Calculated properties

La6Sn3O2 in I4/mmm | DFT (r2SCAN) | shear modulus: 32 GPa | Young's modulus: 81 GPa
Ti5Ga3 in P63/mcm | r2SCAN+rVV10 | shear modulus: 88 GPa | Young's modulus: 216 GPa
Ag2AuBr6 in P-1 | r2SCAN+rVV10 | shear modulus: 4 GPa | Young's modulus: 10 GPa
ZrW31 in Fm-3m | DFT (r2SCAN) | shear modulus: 155 GPa | Young's modulus: 398 GPa